Computed values

formula	system	method	remark	single-point removal energy of neutral H with no geometry optimization [eV]
amorphous SiO$_2$ carrying 2.1 Me3SiO and 2.1 OH per square nanometre	recoil ejection of H from the surface, H atom 3.80 Å below the topmost atom, with 1 H-O bond to the surface, recoil along the outward surface normal, 1.45 nm² cell, 0 K	DFT (r2SCAN)	not checked against measurements; a learned potential made the glass	5.56